crystal & space group & system & theory & E$_f$ [eV per atom] & experiment \\
\hline
dysprosium copper antimonide DyCuSb$_2$ & P4/nmm & - & DFT-r2SCAN & -0.69 & - \\
Mg(PO$_2$F$_2$)$_2$·2H$_2$O & P$\bar{1}$ & - & r2SCAN+rVV10 & -2.23 & - \\
NaZnGe & P63/mmc & - & DFT-r2SCAN & -0.07 & - \\
molybdenum aluminum silicide MoAlSi & P3$_2$12 & spin-unpolarized & DFT-r2SCAN & -0.41 & - \\
Ti-Fe-Co-Sn compound TiFeCoSn & P4/nmm & - & DFT-r2SCAN & -0.25 & - \\
Ti5W2Os5Si6 & P1 & - & DFT-PBE & -0.65 & - \\
potassium sodium nickel oxide KNa$_2$NiO$_2$ & I4/mmm & - & DFT-r2SCAN & -1.22 & - \\
Gd-Mg compound GdMg$_9$ & R$\bar{3}$m & - & DFT-PBE & -0.01 & - \\
lithium vanadium oxide LiV$_2$O$_5$ & C2/m & - & r2SCAN+U & -2.40 & - \\
lithium zinc oxide Li$_2$Zn$_3$O$_4$ & P$\bar{4}$m2 & - & DFT-r2SCAN & -1.74 & - \\
scheelite-type KTcO$_4$ & I4$_1$/a & - & r2SCAN+rVV10 & -1.86 & formation enthalpy -1035.1 kJ/mol (298 K) \\
strontium lanthanum antimonide Sr$_3$La$_2$Sb$_3$ & P6$_3$/mcm & - & DFT-PBE & -0.96 & - \\
cesium beryllium aluminum arsenide CsBeAlAs$_2$ & I$\bar{4}$m2 & - & r2SCAN+rVV10 & -0.63 & - \\
Ta2MoC3 & P-3m1 & - & DFT-r2SCAN & -0.40 & - \\
anti-CdI2-type Ag$_2$F & - & - & DFT-r2SCAN & -0.85 & formation enthalpy -210.7 kJ/mol (anti-CdI2 type, 298 K) \\
Ti-Tc-Co compound TiTcCo$_2$ & Fm$\bar{3}$m & - & DFT-PBE & -0.11 & - \\
cerium lutetium neptunium oxide CeLuNp$_2$O$_6$ & P1 & - & DFT-r2SCAN & -3.52 & - \\
titanium tin boride Ti$_2$SnB & R$\bar{3}$m & - & BEEF-vdW & -0.52 & - \\
cubic HfO2 & Fm-3m & no spin & r2SCAN+U & -3.82 & HfO2 (phase not stated): formation enthalpy -273.6 kcal/mol, or -3.955 eV/atom (298.15 K, combustion calorimetry) \\
Th-Cd compound Th$_2$Cd & I4/mcm & - & r2SCAN+rVV10 & -0.07 & - \\
Na2ReO4F & P4222 & - & DFT-PBE & -2.04 & - \\
cesium cobalt oxide Cs$_4$CoO$_4$ & P$\bar{4}$2$_1$c & - & DFT-PBE & -1.17 & - \\
sodium manganese selenide Na$_2$MnSe$_3$ & C2/m & - & DFT-r2SCAN & -0.99 & - \\
barium tin fluoride BaSn$_2$F$_6$ & P$\bar{3}$m1 & - & DFT-PBE & -2.78 & - \\
Cs2Ni3S4 & Fmmm & - & DFT-r2SCAN & -0.90 & - \\
yttrium palladium germanide YPd$_2$Ge$_2$ & I4/mmm & - & DFT-r2SCAN & -0.84 & - \\
V4FeZnB4 & P4/m & - & DFT-r2SCAN & -0.58 & - \\
sodium nickel ruthenium oxide Na$_2$Ni$_3$RuO$_8$ & C2/m & - & r2SCAN+U & -1.25 & - \\
Lu-Co-Ni-Al compound Lu$_6$Co$_6$Ni$_{16}$Al & P3m1 & - & DFT-r2SCAN & -0.25 & - \\
lithium barium antimonide LiBaSb & Pnma & - & DFT-r2SCAN & -1.14 & - \\
Cs2RhF7 & Fmmm & - & DFT-r2SCAN & -2.16 & - \\
lithium manganese copper phosphide Li$_3$Mn$_7$Cu$_3$P$_7$ & Cm & - & DFT-r2SCAN & -0.54 & - \\